Calculated properties

We ran transition-state theory on r2SCAN+rVV10 on the reaction F* + SiMe3(NMe2) → NMe2* + SiMe3F (SiMe3(NMe2) = (dimethylamino)trimethylsilane) on a-HfO2 (F coverage: 6.7 nm⁻²) (lateral cell area 1.19 nm², under 10 Pa of gas) (remark: this method missed its lab check on sticking probabilities; one patch of a glass that a learned potential made; the slab has a lower form) and found that its log10 of the net rate per site in s⁻¹, ignoring competing reactions (150 °C) is -5.9, its log10 of the net rate per site in s⁻¹, ignoring competing reactions (250 °C) is -3.8, its log10 of the net rate per site in s⁻¹, ignoring competing reactions (350 °C) is -3.5 and its log10 of the net rate per site in s⁻¹, ignoring competing reactions (450 °C) is -3.3.

We ran DFT-r2SCAN on an O atom (bonded to 3 In and 1 Ga at 1.97 to 2.34 Å) in amorphous phase of In-Ga-Zn-O with 2:1:1 cation stoichiometry (quenched structure 2, no defects) (remark: such values missed their lab check; a learned potential made the glass) and found that its quadrupole coupling C_Q of ¹⁷O is -3.71 MHz and its field-gradient asymmetry η is 0.51.

We ran ωB97M-V with measured sublimation enthalpies and rev-vdW-DF2's formation energy of the solid on the reaction 7/6 [Al(N(CH3)2)3]2(g) + TiCl4(g) → TiAl(s) + 4/3 AlCl3(g) + 7/2 HN(CH3)2(g) + 7/2 CH3NCH2(g) (remark: this method missed its lab check) and found that its reaction enthalpy at 298 K is 7.24 eV.

When a N(O) center in C-type Sc2O3 (lowest-energy configuration for each charge state) is calculated with DFT-HSE06 (remark: the supercell may bias an open shell's anisotropy; not checked against measurements), the change in formation energy at a hydrostatic volume change of -1.5% (charge +2, Fermi level at the valence band top) is 94 meV, the change in formation energy at a hydrostatic volume change of +1.5% (charge +2, Fermi level at the valence band top) is -96 meV, the change in formation energy at -2% biaxial strain in the (001) plane in the most favourable orientation (charge +2, Fermi level at the valence band top) is 8 meV, the change in formation energy at +2% biaxial strain in the (001) plane in the most favourable orientation (charge +2, Fermi level at the valence band top) is -108 meV, the change in formation energy at -1% strain under uniaxial stress along [110] in the most favourable orientation (charge +2, Fermi level at the valence band top) is -27 meV and the change in formation energy at +1% strain under uniaxial stress along [110] in the most favourable orientation (charge +2, Fermi level at the valence band top) is -32 meV.

When the etch step (*Si)SiHCl2 → *SiH + SiCl2(g) (SiCl2 leaving) on H-covered Si(111) with one adatom bound to each topmost Si (1.15 nm² slab model) is calculated with HSE06-D3(BJ)//r2SCAN+rVV10 with a CCSD(T) cluster correction (remark: not checked against measurements), the reaction energy (to the adsorbed products, before desorption) is 1.62 eV.

When V on Au's site at the coherent twin boundary on (111) in Au (space group Fm-3m) is calculated with RPBE on r2SCAN geometries (remark: not checked against measurements), the segregation energy (on the site nearest the fault plane, negative if bound) is 0.043 eV and the segregation energy (on the lowest site near the fault, negative if bound) is 0.018 eV.

We ran ωB97X-D3(BJ) on gaseous ScCl2I (name: dichloroiodoscandium) and found that its zero-point energy is 0.088 eV.

We ran DFT-PBEsol on polar orthorhombic (space group No. 29) Hf0.5Zr0.5O2 co-substituted with Al (3.12% of cation sites) and Ga (3.12% of cation sites) plus compensating O-site vacancies (1.56% of O sites) (zero external stress, single Hf15Zr15AlGaO63 SQS cell, concerted ferroelectric switching by O migration across the cation layers via Pbcm) (remark: not checked against measurements) and found that its switching barrier is 137.5 meV per formula unit, its energy of the reversed state relative to the start, with the dopants left in place is 6.6 meV per formula unit and its spontaneous polarization (half the charge switched along c) is 70.8 μC/cm².